r²SCAN predicts that Pt interstitial in a-WN (relaxation started from the biggest holes in the network, averaged over sites) (remark: this method missed its lab check; a learned potential made the glass; some hops don't start from their lowest state; the glass settled further at some sites; other atoms move most in some hops; single hops understate the barrier to diffusion) has an E$_m$ of the easiest single hop of 1.70 eV and a dissolution energy at the saddle point of the lowest-barrier hop, relative to bulk Pt of 2.54 eV.
r²SCAN predicts that P interstitial in a-Ta$_4$N$_5$ (relaxation started from the biggest holes in the network, averaged over sites) (remark: this method missed its lab check; a learned potential made the glass; some hops don't start from their lowest state; some hops end in hardly any well; single hops understate the barrier to diffusion) has an E$_m$ of the easiest single hop of 2.10 eV and a dissolution energy at the saddle point of the lowest-barrier hop, relative to bulk P of 1.75 eV.